DFT results

According to DFT-PBEsol, PtAuBi₂ in R-3m, No. 166 has a density of states within about 0.4 eV of the Fermi level of 0.416 states/eV per atom.
At the optB86b-vdW level, a neutral Pd-on-Mg antisite (14-fold site) in Mg3Pd4Al in I4/mmm (32-atom cell, from the pure elements) (remark: doubtful: it includes the strain energy of another functional's geometry) shows a formation energy of 0.74 eV.
According to DFT-PBEsol, the (100) surface of Zn4O3S in I-42m (7.2 Å film) has a surface energy of 1.60 J/m².
According to DFT-PBEsol, an aluminum-on-tin substitution in Ba₃LaSn₂O₉ in P-3m1, No. 164 (1 in 4) has a density of states within about 0.4 eV of the Fermi level of 0.690 states/eV per atom.